Computed values

Within rev-vdW-DF2, the surface reaction SiH4* → SiH3* + H* on silicon-terminated TaSi2(10-12) precovered with 7.9 CH3/nm² (slab cell with a surface area of 1.53 nm²) (remark: the layer has a lower arrangement that the search missed; the surface itself rearranges; the layer rearranges into a higher form than its reference, and a lower one may exist) is found to have a length of the breaking Si-H bond in the transition state of 2.24 Å, a TS imaginary mode frequency with a frozen slab (absolute value) of 297 cm⁻¹, a net Bader charge of the adsorbate at the transition state of -0.73 e and a zero-point energy contribution to the forward activation barrier of -0.03 eV.
Within rev-vdW-DF2, the reaction Si2H6* → SiH3SiH2* + H* on Rh(111) precovered with 2.5 Me-amd per nm² (1.57 nm² cell, Me-amd: N,N'-dimethylacetamidinate) (remark: the saddle has no imaginary mode on a rigid slab; the saddle is mainly another motion than the bond's breaking; further bonds break past the saddle) is found to have a length of the breaking Si-H bond in the transition state of 1.50 Å, a net Bader charge of the adsorbate at the transition state of 0.00 e and a zero-point energy contribution to the forward activation barrier of 0.00 eV.
SiH3N(CH3)2* dissociation into SiH2N(CH3)2* and H* on Si-terminated CoSi2(111) with 9.0 preadsorbed Cl atoms per nm² (slab cell with a surface area of 1.12 nm²) was studied in rev-vdW-DF2 (remark: the surface itself rearranges; the layer rearranges into a higher form than its reference, and a lower one may exist; may include a further rebuilding of the surface), where its length of the breaking Si-H bond in the transition state equals 2.05 Å, its TS imaginary mode frequency with a frozen slab (absolute value) equals 665 cm⁻¹, its net Bader charge of the adsorbate at the transition state equals 0.10 e and its zero-point energy contribution to the forward activation barrier equals -0.05 eV.